formula	symmetry	functional	result	experiment
NiPS	#14	HSE06 hybrid DFT	computed least direct gap 1.64 eV	-
RuOs9	R3m	r2SCAN meta-GGA	density 21.52 g/cm³; energy above competing phases 33 meV/atom; cohesive energy 7.91 eV/atom; states at Fermi level 0.64 per eV per atom	-
Li2Si2O5	#37	r2SCAN+U+rVV10	formation energy -2.89 eV/atom	formation enthalpy -602.5 kcal/mol, or -2.903 eV/atom (298 K, crystalline, from the elements)
TlTaO3	P4mm	r2SCAN meta-GGA	bulk modulus 67 GPa	-